Simulation summary

Task: estimate the MACE-MPA-0 (machine-learned potential) result for CoFeTiSi (space group F-43m, cubic) (+0.75% biaxial strain in the (001) plane).
Answer: volume 11.5 Å³/atom

Q: What does r2SCAN+SOC give for ordered Ge0.8Si0.2 (space group R3m, rhombohedral)?
A: The formation energy is 0.01 eV/atom.

Q: What does DFT (PBEsol) give for Li5Zn4 (space group P-3m1)?
A: The volume is 14.3 Å³/atom.

Q: What does r2SCAN meta-GGA give for Mg4CsAs3 (space group P4/mmm, tetragonal)?
A: The volume is 27.0 Å³/atom.

Q: What does PET-MAD-S 1.6 (machine-learned potential) give for In3RhIrTi3 (space group P-6, hexagonal)?
A: The formation energy is -0.58 eV/atom.

Task: estimate the r2SCAN meta-GGA result for Rh2Al3 (space group I4/mmm).
Answer: density of states within about 0.4 eV of the Fermi level 0.461 states/eV per atom and highest zone-centre vibration of the computed cell 389.1 cm⁻¹

Task: estimate the HSE06 hybrid DFT result for Au2Pt (space group C2/m, monoclinic) (remark: without LO-TO splitting).
Answer: highest zone-center phonon frequency 160 cm-1

Q: What does r2SCAN meta-GGA give for Sc3C2 (space group P-3m1, trigonal) (at 15 GPa)?
A: The density of states within about 0.2 eV of the Fermi level is 0.262 states/eV per atom.